PET-OMat-S (machine-learned potential) run on CoNiSi4 (R-3m), neutral antisite cobalt on the silicon sublattice (10-fold site), pure-element reservoirs, 24-atom supercell finished: formation enthalpy = 0.92 eV